non-crystalline HfO2 layer over a non-crystalline InGaZn4O7 underlayer, O atom (bonded to 1 H at 0.99 Å, 1 Zn at 2.05 Å and 1 In at 2.15 Å; bonded to the added H; 3.4 Å into the amorphous InGaZn4O7 from the interface) at an O vacancy with added NH (charge +6; 1.6 Å into the amorphous InGaZn4O7 from the interface) in a stack / HSE06 (remark: one small model of the interface; includes a wider rearrangement of the stack; an unsure alignment; atoms move off their sites; the passivant doesn't stay bonded at the defect) / intrinsic-atomic-orbital (IAO) charge of O (ground state) -0.91 e
orthorhombic Hf0.5Zr0.5O2(100) on amorphous SiO2, O atom (bonded to 1 Si at 1.63 Å, 1 Hf at 2.09 Å and 1 Zr at 2.33 Å; 3.2 Å from the defect's centre; at the interface) at an O vacancy with added H (charge 0; spin moment 1 μB; 0.7 Å into the orthorhombic Hf0.5Zr0.5O2 from the interface) in a stack / HSE06 (remark: one small model of the interface; the alloy is an ordered stand-in) / intrinsic-atomic-orbital (IAO) charge of O (ground state) -0.85 e
Al2O3 on (001) germanium, O atom (bonded to 2 Al at 1.88 to 1.93 Å and 1 Ge at 1.89 Å; 3.4 Å from the defect's centre; 1.2 Å into the amorphous Al2O3 from the interface) at a Ge dangling bond (backed by three Ge) with N in place of the Ge (charge 0; 1.1 Å into the Ge from the interface) in a stack / HSE06 (remark: one small model of the interface) / intrinsic-atomic-orbital (IAO) charge of O (ground state) -0.85 e
HfO2/SiO2 on strained Si0.75Ge0.25(001) lattice-matched in plane to Si, O atom (bonded to 2 Si at 1.61 to 1.64 Å with an angle of 158°; 2.2 Å from the defect's centre; at the Si0.75Ge0.25/SiO2 interface at the channel's lower face) at a Si dangling bond (backed by two Ge and one O) with added S (charge -1; 0.9 Å into the amorphous SiO2 from the Si0.75Ge0.25/SiO2 interface at the channel's lower face) in a stack / HSE06 (remark: one small model of the interface; the alloy is an ordered stand-in) / intrinsic-atomic-orbital (IAO) charge of O (ground state) -0.91 e
non-crystalline HfO2 layer over a non-crystalline Al2O3 underlayer, O atom (bonded to 3 Hf at 2.05 to 2.14 Å; 5.1 Å from the defect's centre; 5.8 Å into the amorphous HfO2 from the other interface) at an O vacancy (charge 0; 5.1 Å into the amorphous HfO2 from the interface) in a stack / HSE06 (remark: one small model of the interface) / intrinsic-atomic-orbital (IAO) charge of O (ground state) -0.79 e
non-crystalline SiO2 layer over a non-crystalline InGaZnO4 underlayer, O atom (bonded to 1 H at 0.96 Å and 2 In at 2.10 to 2.19 Å; bonded to the added H; 4.0 Å into the amorphous InGaZnO4 from the interface) at an O vacancy with added 2 H (charge +4; 6.0 Å into the amorphous InGaZnO4 from the interface) in a stack / HSE06 (remark: one small model of the interface; includes a wider rearrangement of the stack; an unsure alignment; the passivant doesn't stay bonded at the defect) / intrinsic-atomic-orbital (IAO) charge of O (ground state) -0.74 e
Al2O3-on-GaN heterostructure with (0001) substrate orientation, O atom (bonded to 3 Al at 1.75 to 1.92 Å; 2.6 Å from the defect's centre; 2.8 Å into the amorphous Al2O3 from the interface at the Ga face (0001) of GaN) at an O vacancy with added 2 F (charge 0; 0.7 Å into the amorphous Al2O3 from the interface at the Ga face (0001) of GaN) in a stack / HSE06 (remark: one small model of the interface; the glass has partly ordered) / intrinsic-atomic-orbital (IAO) charge of O (ground state) -0.89 e
4H-SiC(0001)/Al2O3 interface structure, O atom (bonded to 4 Al at 1.85 to 2.27 Å; 2.4 Å from the defect's centre; 2.2 Å into the amorphous Al2O3 from the interface at the C face (000-1) of 4H-SiC) at an O vacancy (charge +2; 2.1 Å into the amorphous Al2O3 from the interface at the C face (000-1) of 4H-SiC) in a stack / HSE06 (remark: one small model of the interface; includes a wider rearrangement of the stack) / intrinsic-atomic-orbital (IAO) charge of O (ground state) -0.85 e
SiO2 on (001) silicon, O atom (bonded to 2 Si at 1.61 to 1.62 Å with an angle of 136°; 3.6 Å from the defect's centre; 0.3 Å into the Si from the interface) at B on Si's site with added H (charge 0; 3.5 Å into the Si from the interface) in a stack / HSE06 (remark: one small model of the interface) / intrinsic-atomic-orbital (IAO) charge of O (ground state) -0.92 e
SiO2/GaN (polar faces), O atom (bonded to 1 Si at 1.59 Å and 1 Ga at 1.79 Å with an angle of 129°; 3.7 Å from the defect's centre; 0.9 Å into the amorphous SiO2 from the interface at the Ga face (0001) of GaN) at an N vacancy with added F (charge 0; 0.2 Å into the GaN from the interface at the Ga face (0001) of GaN) in a stack / HSE06 (remark: one small model of the interface) / intrinsic-atomic-orbital (IAO) charge of O (ground state) -0.87 e
amorphous SiO2 on β-Ga2O3(001), O atom (bonded to 2 Si at 1.62 to 1.63 Å with an angle of 130°; 6.2 Å into the amorphous SiO2 from the interface) in a stack / HSE06 (remark: one small model of the interface) / intrinsic-atomic-orbital (IAO) charge of O (ground state) -0.93 e